{"compound": "Ag₂Ga₂STe₃", "space_group": "C2", "method": "AM05", "remark": "doubtful: it includes the strain energy of another functional's geometry", "enthalpy of mixing ΔH_mix from the I-42d end members AgGaS₂ and AgGaTe₂ [meV per atom]": 21.72}